Simulation summary

amorphous InGaZnO₄ with a low mass density of 4.75 g cm⁻³, nearest metal to an H on metal at interstitial H (charge -1)
functional: LAK ΔSCF on r2SCAN geometries
remark: not checked against measurements; a learned potential made the glass; most sites include a lasting rearrangement of the glass; most sites probably have a lower form
Zn 2p binding energy shift scatter (1σ, 7 sites where the selected atom is Zn): 0.45 eV